Simulation summary

We ran r2SCAN+rVV10 on aniline adsorbed on Pt(111), with a quarter layer of O in fcc hollows (2×2) (coverage 0.94 per nm², intact) (remark: a bond of the surface opens) and found that its shortest bond length between an C atom of the adsorbate and an Pt atom of the surface is 2.05 Å, its shortest bond length between an N atom of the adsorbate and an Pt atom of the surface is 2.24 Å, its shortest bond length between an C atom of the adsorbate and an O atom of the surface is 1.39 Å, its largest change in carbon-carbon bond length on adsorption is 0.151 Å, its maximum adsorption-induced C–N bond length change is 0.082 Å and its maximum adsorption-induced C–H bond length change is 0.027 Å.